Simulation summary

Crystal & System & Method & Remark & ¹⁷O quadrupolar coupling constant C_Q [MHz] \\
\hline
amorphous InGaZnO4 & O atom (bonded to 1 In and 3 Zn; 2.57 Å from the defect) at an O vacancy holding two H (charge 0; as two H on metals; the missing O was bonded to 2 In, 1 Ga and 1 Zn; nearest metals Ga at 2.1 Å, In at 2.2 Å, Zn at 2.3 Å, In at 2.5 Å and Zn at 3.2 Å) & HSE06 on r²SCAN geometries & such values missed their lab check; a learned potential made the glass & -2.76 \\